Simulation summary

Within RPBE, the (11-20) surface of Ga2NP (space group P3m1) (7.1 Å film) is found to have an E_vac − E_CBM of 4.16 eV.

Li2MnCl4 (space group Fmmm) was studied in PBE, where its maximum atom-resolved spin moment equals 4.382 μB.